[r2SCAN] Cd4ZnS4Te (space group I-4m2) (remark: without LO-TO splitting): highest zone-center phonon frequency = 288 cm-1